Calculated properties

compound & space group & case & method & remark & result \\
\hline
cyclo[CCHCHCHCHCHCHCH] on Al/Cu-terminated (001)-oriented η2-CuAl (axes chosen so that b < c < a) & - & - & RPBE//rev-vdW-DF2 & the same calculation in rev-vdW-DF2 missed its lab check & formation energy referenced to gas-phase CH$_{4}$ and H$_{2}$ 11.14 eV \\
amorphous oxide of Ga and Zn in the atomic ratio 1:5 & - & Zn atom (with a share of the trapped electrons; neighbours O at 1.98, 2.07 and 2.09 Å; nearest metal Zn at 2.54 Å; 1.74 Å from the defect) at an O vacancy (charge 0; the missing O was bonded to 4 Zn; nearest metals Zn at 1.3 Å, Zn at 1.7 Å, Zn at 1.8 Å, Zn at 2.9 Å and Zn at 3.5 Å) & HSE06 on r2SCAN geometries & such values missed their lab check; a learned potential made the glass & ⁶⁷Zn NMR quadrupolar coupling parameter C_Q 15.9 MHz; η$_{Q}$ 0.75 \\
2H-tungsten diselenide & - & N$_\text{Se}$, 2H polytype, at the measured lattice, charge -1, C3v symmetry, local vibrational mode: the 3rd highest of 3, mostly of atoms other than the defect's N, in a phonon gap & DFT (PBEsol) & its lab check passed, but had no case like this & wave number within the harmonic approximation 165 cm-1 \\
amorphous oxide of Ga and Zn in the atomic ratio 1:2 & - & O atom (neighbours Ga at 1.83 Å (which has 4 O), Zn at 1.94 Å (4 O), Zn at 2.01 Å (4 O)), defect-free quenched configuration #6, spectral broadening 1 eV, measured ZnO peak used as the energy calibration standard & LAK with a full core hole on r2SCAN geometries & not checked against measurements; a learned potential made the glass & O K-edge XAS peak cross-section (1st of 4 peaks) 1.03 Mb; cross section at the 2nd of 4 maxima in the O K-edge NEXAFS 0.87 Mb; O K-edge XANES peak cross-section (peak 3 of 4) 0.50 Mb; O K-edge NEXAFS peak height (absolute cross section, 4th of 4 peaks) 0.41 Mb \\
HCOOH on fluorinated cubic bixbyite Y$_{2}$O$_{3}$(111) with F_br at 3.1 nm⁻² & - & coverage 0.52 per nm², reacted: split into CHO2 (on Y) and H (on O), 1 O-H bond opened & rev-vdW-DF2//r2SCAN+rVV10 & not checked against measurements; other products may be lower & reaction energy for chemisorption from the gas, with reaction at the surface (negative = exothermic) -2.41 eV \\
amorphous InGaZnO4 with 6.9 OH per nm² & - & C atom (bonded to 3 H and N; C-N 1.46 Å; one of 2 alike) of intact adsorbed Hf(NEtMe)4, coverage 0.43 per nm² & r2SCAN on r2SCAN+rVV10 geometries & one small patch, and a learned potential made the glass; the surface is metastable, as it has a lower form; at best metastable, as a reacted form is lower & ground-state q$_{Bader}$(C) 0.31 e; final-state Bader charge of C, including the core-hole charge -0.76 e; increase in the adsorbate's Bader electron population with the core hole (an overestimate of the charge transfer) 0.09 \\
reaction of Si(NH$_{2}$)(OH)$_{2}$-NHSiH$_{3}$ (Si3N4 cluster model) with two HF in water to break the Si–N bond & - & with 3 extra water molecules treated explicitly, 1 mol L⁻¹ preassembled etchant, via an associative pathway & ωB97M-V/SMD//B3LYP-D4 & this method missed its lab check; the change with temperature is unreliable; probably overstates the barrier, as another protonated group would leave first; ωB97M-V's Si-N barriers are far below those from measured etch rates & largest free energy barrier at 80 °C measured from the reactants or any preceding minimum 31.3 kJ mol⁻¹; base-10 logarithm of the per-bond Eyring rate in s⁻¹ at 80 °C and a pre-associated etchant concentration of 1 mol L⁻¹ 8.2 \\
hexagonal tantalum mononitride & P$\bar{6}$m2 & free-standing 1.3 nm thick (0001) film, 9 atomic layers thick, Ta-terminated top and bottom, top side covered with 6.7 ordered F adatoms per nm² & r2SCAN meta-GGA & - & relaxed interlayer distance between layers 1 and 2 from the top 1.426 angstrom; relaxed interlayer distance between layers 2 and 3 from the top 1.451 angstrom; relaxed interlayer distance between layers 3 and 4 from the top 1.437 angstrom \\
reaction of Si(OH)$_{3}$(OSiF(OH)$_{2}$) with H$_{3}$PO$_{4}$ in water to give Si(OH)$_{3}$(OP(O)(OH)$_{2}$) and SiF(OH)$_{3}$ & - & 1 mol dm⁻³ in pure water, undissociated forms, no explicit solvent & ωB97M-V/C-PCM//B3LYP-D4 & checked against only a few measurements & change in Gibbs energy on reaction at 25 °C 8.5 kJ mol⁻¹ \\
sandwich of non-crystalline SiO$_{2}$ between ruthenium (0001) slabs enriched in oxygen by 1.1 atoms per nm² & - & O atom (bonded to 1 Si at 1.60 Å and 1 Ti at 1.82 Å with an angle of 155°; bonded to the added Ti; 3.8 Å into the amorphous SiO2 from the electrode's outer plane) at Ti on Si's site (2.6 Å into the amorphous SiO2 from the electrode's outer plane) in a stack & PBEsol ΔSCF on r2SCAN geometries & atoms' shifts narrowly missed their lab check; one small model of the interface; the oxide's binding energies are probably too high & O 1s core-electron binding energy (CEBE) from the Fermi level, with one-line calibration to experiment 530.84 eV \\
atomic F overlayer on Mo(110) & - & 10.7 F atoms per nm² & RPBE on rescaled rev-vdW-DF2 geometries & the same calculation in rev-vdW-DF2 missed its lab check on pure metals & E$_{ads}$ per F atom vs. gas-phase HF − ½ H$_{2}$, negative when exothermic -0.95 eV \\
ScAl7N8 & Cm & interstitial Mn, an ordered alloy, in the growth that favours it most, with chemical potentials relative to the elements of 0 eV for Mn & r2SCAN with HSE06 band edges & a lower state may be missing; not converged with the cell's size; the host itself is unstable; the chemical potentials are unsure; not checked against measurements & charge-state -2 formation energy (E$_{F}$ at the VB maximum) 16.24 eV \\